BaMo2O5(SeO3)2 (Cmc21) by DFT (r2SCAN) => E_form -1.8 eV per atom